r2SCAN with HSE06 band edges predicts that magnesium replacing scandium (Mg_Sc) in orthorhombic BaCuS₃Sc in Cmcm (growth conditions giving the lowest defect formation energy) has a defect formation energy at the valence band maximum (q = 0) of 0.71 eV and a defect formation energy at the valence band maximum (q = -1) of 0.74 eV.
DFT-HSE06 predicts that an oxygen interstitial (Oᵢ) in 3R-AgO₂Sc has a charge-state transition level (+/0) referenced to the VBM of 0.39 eV, a charge-state transition level (+/0) under the CBM of 3.13 eV, a charge-state transition level (0/-) referenced to the VBM of 1.45 eV, a charge-state transition level (0/-) under the CBM of 2.06 eV, a charge-state transition level (-/2-) referenced to the VBM of 2.40 eV and a charge-state transition level (-/2-) under the CBM of 1.11 eV.
r2SCAN with HSE06 band edges gives antisite aluminum on the yttrium sublattice (Al_Y) in orthorhombic AlO₆Y₃ in Cmc2₁ (8b (0.19, 0.39, 0.04)) (remark: further charges may be stable) a zero-phonon transition energy for electron capture by the q = +2 defect of 5.13 eV, a relaxation energy for electron capture in charge state +2 of 3.91 eV, a mean phonon energy ħω for electron capture at q = +2 of 74 meV, a Huang–Rhys factor (lower bound) for electron capture in the +2 charge state of 53.0 and a classical activation energy for non-radiative electron capture by a centre of charge +2 of 0.10 eV.
DFT-HSE06 predicts that the (100) surface of BaSrTa2O7 in Immm (ending in BaSrTa2O7 over BaSrTa2O7, from the bulk band edges) has a CBM depth below vacuum of 2.49 eV.
r2SCAN with HSE06 band edges predicts that terbium replacing mercury (Tb_Hg) in cubic HgRh₂Se₄ in Fd-3m (growth conditions giving the lowest defect formation energy) (remark: further charges may be stable) has a defect formation enthalpy with the Fermi energy at midgap of 1.38 eV.
DFT-HSE06 gives a hydrogen vacancy defect (Vac_H) in monoclinic C₉H₅CrNO₄ in P2₁/c (4e site (0.47, 0.16, 0.99)) a charge-state transition level (+/0) referenced to the VBM of 0.84 eV and a charge-state transition level (+/0) under the CBM of 1.85 eV.
DFT-r2SCAN gives the orthorhombic AgAu₃Zn₂(010) surface in Cmmm (Zn-terminated, with Au beneath) a WF of 4.78 eV.
DFT-HSE06 predicts that the carbon–oxygen complex (C_Al–Oᵢ) in sapphire (Al₂O₃) (remark: C_Al–O_i(-7) is lower with its parts further apart; the host may rearrange around C_Al–O_i(-7); some electrons of C_Al–O_i(-7) may be the host's own; C_Al–O_i(-7) may not be converged; the host may rearrange around C_Al(-3)) has an E_bind (positive means attraction) for Fermi level at the conduction band minimum of 0.73 eV.
DFT-HSE06 gives the fluorine–vacancy complex (F_O–Vac_Hf) in orthorhombic HfO₂ in Pca2₁ (remark: F_O–v_Hf(-5) may not be converged; F_O–v_Hf can rearrange into a lower defect; shallow levels aren't counted) a lowest stable net charge of -5 e.
DFT-HSE06 predicts that the monoclinic C₅H₁₀ErNO₈(001) surface in P2₁ (terminated by HO (out of CHO), with H, C (out of CHO) and H beneath, from the bulk band edges) (remark: 4f levels left out) has a valence band maximum below the vacuum level of 7.81 eV.
r2SCAN with HSE06 band edges gives a hydrogen interstitial (Hᵢ) in orthorhombic O₂Te in Fdd2 a zero-phonon line for hole capture in charge state -1 of 2.68 eV, a reorganisation energy λ for hole capture by a centre of charge -1 of 1.02 eV, a mean phonon energy of the q → q + 1 hole-capture transition with q = -1 of 44 meV, a classical hole capture barrier from the configuration coordinate diagram (initial charge -1) of 0.68 eV, a PL peak position for radiative hole capture by the -1 charge state of 1.66 eV and a luminescence band width at 300 K for capture of a hole by the defect with charge -1 of 0.60 eV.
DFT-r2SCAN predicts that β1-NiZn in P4/mmm has a calculated bandgap of 0.00 eV.